First-principles data

Crystal	Symmetry	System	Functional	Remark	Result
YZrO2	P4/mmm	-	RPA@r2SCAN	-	ΔEf -2.72 eV per atom
Pd6CuNiZn4	I4/mmm	-	SevenNet-l3i5 (machine-learned potential)	-	volume per atom 14.1 Å3/atom
Mg2ZnCdSe4	Cm	-	HISS	-	calculated smallest direct gap 3.012 eV
Sr2PdSe	R-3m	-	vdW-DF2	-	volume per atom 33.1 Å3/atom
ScGaAl2N4	Pmm2	under biaxial strain of +2% in the (001) plane, other dimensions fixed	r2SCAN+rVV10	-	calculated electronic band gap 3.07 eV
Li2CaMgCl6	R3	-	PBEsol	-	c33 54.93 GPa; c44 17.66 GPa; Voigt-Reuss-Hill Poisson ratio ν_VRH 0.292; polycrystalline longitudinal elastic wave velocity vl 4.864 km s⁻¹; isotropic aggregate VS 2.635 km s⁻¹; ΘD (elastic) 316.9 K
K4SiGeAs4	I222	-	HSE06	-	highest zone-center phonon frequency of the computed cell 388.8 cm^-1; energy relative to the composition-weighted average of K2SiAs2 and K2GeAs2 in their Ibam forms 1.110 meV per atom
Ba3S2Se	P-3m1	-	LDA	-	bulk elastic modulus 49 GPa
Sn3SiO8	P-4m2	2.5 GPa	rMGGAC	-	calculated electronic band gap 2.39 eV
B19 VPt	Pmma	-	WC	doubtful: the average over energy may be far from the value at the Fermi level itself, and can even change the other way	N(E) within ~0.2 eV of EF 0.980 states/eV per atom
Cs5AuO2Te	P4/mmm	-	GW (G0W0@HSE06)	-	calculated electronic band gap 2.32 eV
ScAgS2	P3m1	-	LDA	-	volume per atom 19.4 Å3/atom
RbMgAsBr3Cl3	P1	-	PET-OMat-S (machine-learned potential)	-	ΔEf -1.40 eV per atom
BaSrBi10	C2/m	shear strain of +2.25% between the [010] and [100] directions	HSE06	-	N(E) within ~0.4 eV of EF 0.441 states/eV per atom; strain-induced change in total energy 0.597 meV per atom; shear component of the stress tensor 0.251 GPa
Ta2NiSi2	Immm	-	PBEsol	-	volume per atom 13.8 Å3/atom
CdAt2	R-3m	at 0.5 GPa	optB88-vdW	-	lowest optical phonon frequency at Γ (imaginary shown as negative) 38.25 cm^-1